Calculated properties

formula & symmetry & method & absorption of a small sphere in water (400 to 700 nm) [μm²/μm³] & absorption of a small sphere in water (700 to 1350 nm) [μm²/μm³] \\
\hline
Ga1 Rh2 Sc2 & #71 & r2SCAN & 13 & 6.2 \\
Ca1 In5 Rh1 & #123 & r2SCAN & 15 & 3.7 \\
In1 Mg2 Pt2 & #71 & r2SCAN & 22 & 7.3 \\
Pd4 Sr3 Zn4 & #71 & r2SCAN & 29 & 6.4 \\
As1 Ca1 Ir1 & #63 & r2SCAN & 18 & 4.1 \\
Ag3 Ca1 In3 Y2 & #38 & r2SCAN & 18 & 4.8 \\
In1 Mg1 Y2 & #225 & r2SCAN & 15 & 4.2 \\
Ag2 Pd1 Zn3 & #123 & r2SCAN & 33 & 0.81 \\
Ag1 Ca2 Cu2 & #127 & r2SCAN & 35 & 4.8 \\
Ni2 Si1 Zn1 & #225 & r2SCAN & 20 & 9.7 \\
LaIrIn4 & Pmma & r2SCAN & 13 & 2.9 \\
Al1 Ga4 Ni3 Y2 & #115 & r2SCAN & 21 & 6.2 \\
Co3 Mg2 Sn1 & #166 & r2SCAN & 18 & 5.2 \\
Ba1 Ni12 P6 & #166 & r2SCAN & 19 & 6.5 \\
Y2MgSn2 & P4/mbm & r2SCAN & 13 & 5.0 \\
Ga1 La6 Si2 & #71 & r2SCAN & 17 & 4.6 \\
Al1 In2 Ni6 Sn3 & #25 & r2SCAN & 22 & 4.1 \\
As1 Ru1 Zr1 & #62 & r2SCAN & 11 & 3.3 \\
Cu1 Hf1 Pt2 & #139 & r2SCAN & 9.8 & 4.5 \\
Rh1 Ti2 W2 & #139 & r2SCAN & 10 & 3.2 \\
Ge5 Ho2 Rh3 & #72 & r2SCAN & 14 & 6.9 \\
ordered SrPd$_2$Ge$_{1.5}$Si$_{0.5}$ & #115 & r2SCAN & 38 & 3.8 \\
Ge1 Mn3 N1 & #140 & r2SCAN & 16 & 5.6 \\
Ag3 S4 Si1 & #31 & r2SCAN & 2.6 & 14 \\